Mg2RhAu [Fm-3m], Mn substituting for Rh, 1 in 8 / DFT-r2SCAN / lattice constant a: 6.352 Å / mean distance from the doped site to its 8 nearest neighbours: 2.842 Å / change in volume per atom: 1.381 %
L12 Ni3Ge [Pm-3m], Mn substituting for Ge, 1 in 8 / BEEF-vdW / density of states within about 0.4 eV of the Fermi level: 0.814 states/eV per atom / spin polarisation near the Fermi level: -1.94 % / net spin moment of the cell: 5.931 μB / largest spin moment on one atom: 3.342 μB
tetragonal ordered Cd₀.₂₅Zn₀.₇₅S [P4̄m2], Sb incorporated on the Zn sublattice (site 1 of 2), site fraction 1/12 / r2SCAN+D3(BJ)-ATM / net spin moment of the cell: 1 μB / largest spin moment on one atom: 0.299 μB
monoclinic Cd₄MgSe₂Te₃ [Cm] / MACE-MPA-0+D3(BJ) (machine-learned potential) / lowest optical phonon at the zone centre (negative if imaginary): 29.37 cm⁻¹
hexagonal Mo₃NiRu₂ [P6̄m2], neutral Ru-site vacancy, 54 atoms per supercell / MS-B86bl / density of states within about 0.4 eV of the Fermi level: 0.907 states/eV per atom
ScAl2B3N6 [Cm], neutral B vacancy (site 2 of 3), 36-atom cell / OFR2 / net spin moment of the cell: 1 μB / largest spin moment on one atom: 0.470 μB
monoclinic SbSe₃Sn₂Te [C2] / DFT-r2SCAN / energy of formation: -0.27 eV per atom
orthorhombic GeNi₃Pd₂Si₃ [Amm2], neutral Ge-site vacancy, pure-element reservoirs, 36-atom supercell / DFT-HSE06 (remark: doubtful: it includes the strain energy of another functional's geometry) / defect formation energy: -0.33 eV
YbPb3 [Pm-3m], (111) surface, 11.1 Å film / TM (remark: doubtful) / density of states within about 0.2 eV of the Fermi level: 0.404 states/eV per atom
orthorhombic BiSSc₂ [Pmmn] / vdW-DF3-opt2 / computed band gap: 0.00 eV
monoclinic AgGaSTe [Cc], Zn incorporated on the Ga sublattice, site fraction 1/8 / DFT-r2SCAN / substitution energy: 0.59 eV
MgHg2Zn2Se5 [I-4m2], (100) surface, 4.2 Å film / PBEsol+D3(BJ) / ionization potential: 5.61 eV
tetragonal AlAuTi (110) [I4mm], thickness t = 4.1 Å / AM05 / work function: 4.09 eV
monoclinic In₃S₂Se₂ (010) [C2/m], thickness t = 3.9 Å / r2SCAN+D3(BJ)-ATM / work function: 5.55 eV
Hf3Te2 [I4/mmm], Mn substituting for Hf (10-fold site), 1 in 15 / DFT-HSE06 (remark: doubtful: a missing or small moment may come from starting with too little spin, or none) / net spin moment of the cell: 0.000 μB / largest spin moment on one atom: 0.000 μB
monoclinic Ag₅Al₇Sr [Cm], neutral interstitial H atom, 26 atoms per supercell / BEEF-vdW / density of states within about 0.4 eV of the Fermi level: 0.254 states/eV per atom